With r2SCAN, we obtain for V_O defect in the interface region of Al2SiO5 on GaN(0001) (5.0 Å from interface 1 into the amorphous Al2SiO5, Ga-polar (0001) GaN/Al2SiO5 interface, site with 2 Al + 1 Si neighbours) (remark: one site in one model; not converged with the cell's size; a lower structure may be missing; the same calculation in HSE06 missed its lab check) an E_t − E_v (+2/0), GaN of 2.13 eV.